Computed values

Rb3Rh2O4 (Cmcm)
functional: r2SCAN
occupation n_4p per Rb atom: 5.9
centroid of the occupied Rb 4p PDOS (E_VBM = 0): -11.11 eV
occupation n_4d per Rh atom: 7.5
centroid of the occupied Rh 4d PDOS (E_VBM = 0): -2.48 eV
occupation n_2p per O atom: 5.0
centroid of the occupied O 2p PDOS (E_VBM = 0): -3.54 eV

Nb₃CrS₆ (P6₃22, hexagonal)
functional: r2SCAN
occupation n_3d per Cr atom: 4.8
Cr 3d-band center vs. EF (occupied states): -3.18 eV
occupation n_4d per Nb atom: 4.2
occupation n_3p per S atom: 4.5
S 3p-band center vs. EF (occupied states): -4.40 eV

Cu₃IrY₄ (Pmm2, orthorhombic)
functional: r2SCAN
occupation n_4d per Y atom: 2.1
Y 4d-band center vs. EF (occupied states): -2.06 eV
occupation n_5d per Ir atom: 8.2
Ir 5d-band center vs. EF (occupied states): -2.51 eV
occupation n_3d per Cu atom: 9.7
Cu 3d-band center vs. EF (occupied states): -3.34 eV

Al₂AgRbBr₈ (P3̄, trigonal)
functional: r2SCAN+rVV10
occupation n_4p per Rb atom: 6.0
centroid of the occupied Rb 4p PDOS (E_VBM = 0): -9.87 eV
occupation n_4d per Ag atom: 9.9
centroid of the occupied Ag 4d PDOS (E_VBM = 0): -1.81 eV
occupation n_3p per Al atom: 1.6
occupation n_4p per Br atom: 5.4

RaSrCaMoO6 (F-43m)
functional: r2SCAN
occupation n_4d per Mo atom: 3.3
centroid of the occupied Mo 4d PDOS (E_VBM = 0): -3.95 eV
occupation n_2p per O atom: 5.1
centroid of the occupied O 2p PDOS (E_VBM = 0): -1.78 eV

Ga₆Zn₆Ca (Immm, orthorhombic)
functional: r2SCAN
occupation n_3d per Zn atom: 10
Zn 3d-band center vs. EF (occupied states): -8.11 eV
occupation n_4s per Ga atom: 1.5
Ga 4s-band center vs. EF (occupied states): -6.19 eV
occupation n_4p per Ga atom: 2.7
Ga 4p-band center vs. EF (occupied states): -3.96 eV

TiLuO₃Cl (C2/m, monoclinic)
functional: r2SCAN
occupation n_2p per O atom: 4.9
centroid of the occupied O 2p PDOS (E_VBM = 0): -2.04 eV
occupation n_3p per Cl atom: 5.4
centroid of the occupied Cl 3p PDOS (E_VBM = 0): -1.68 eV

CuCrZrS4 (P2/m)
functional: r2SCAN
occupation n_3d per Cu atom: 9.7
centroid of the occupied Cu 3d PDOS (E_VBM = 0): -2.07 eV
occupation n_3d per Cr atom: 4.7
centroid of the occupied Cr 3d PDOS (E_VBM = 0): -2.74 eV
occupation n_4d per Zr atom: 2.7
occupation n_3p per S atom: 4.7

Ga₃ZnIr₄Ca₂ (P4̄m2, tetragonal)
functional: r2SCAN
occupation n_4p per Ga atom: 2.4
Ga 4p-band center vs. EF (occupied states): -3.27 eV

PuLaNI₂Br (C2/m, monoclinic)
functional: r2SCAN+rVV10
occupation n_5d per La atom: 1.4
centroid of the occupied La 5d PDOS (E_VBM = 0): -3.17 eV
occupation n_4f per La atom: 0.2
centroid of the occupied La 4f PDOS (E_VBM = 0): -2.40 eV
occupation n_6d per Pu atom: 1.6
centroid of the occupied Pu 6d PDOS (E_VBM = 0): -3.34 eV

Au₅Ba₈Ge (I4̄, tetragonal)
functional: r2SCAN
occupation n_4p per Ge atom: 4.3
Ge 4p-band center vs. EF (occupied states): -1.08 eV

PdTeSe (P3m1)
functional: r2SCAN+rVV10
occupation n_4p per Se atom: 4.4
Se 4p-band center vs. EF (occupied states): -3.51 eV

Al₆Ni₄La (P6̄m2, hexagonal)
functional: r2SCAN
occupation n_3p per Al atom: 2.2
Al 3p-band center vs. EF (occupied states): -3.71 eV

CuNiMnSe4 (Imma)
functional: r2SCAN
occupation n_4p per Se atom: 4.6
Se 4p-band center vs. EF (occupied states): -3.56 eV

In₃Ir₂Zr₂Y (Amm2, orthorhombic)
functional: r2SCAN
occupation n_4d per Y atom: 2.2
Y 4d-band center vs. EF (occupied states): -2.52 eV
occupation n_4d per Zr atom: 3.0
Zr 4d-band center vs. EF (occupied states): -2.56 eV
occupation n_5d per Ir atom: 8.0
Ir 5d-band center vs. EF (occupied states): -2.84 eV

PdRuTi₂ (P4/mmm, tetragonal)
functional: r2SCAN
occupation n_3d per Ti atom: 2.8
Ti 3d-band center vs. EF (occupied states): -2.54 eV
occupation n_4d per Ru atom: 7.4
Ru 4d-band center vs. EF (occupied states): -3.00 eV
occupation n_4d per Pd atom: 9.2
Pd 4d-band center vs. EF (occupied states): -4.36 eV